near-interfacial V_O in a stack of nitrided SiO$_{2}$ on the polar basal planes of 4H-SiC, 0.9 Å into the amorphous SiO2 from interface 1, the Si face, (0001), of 4H-SiC against nitrided SiO2 | HSE06 (remark: one site in one model; shallow levels aren't counted) | favored charge state with the Fermi energy at the 4H-SiC VBM 2 e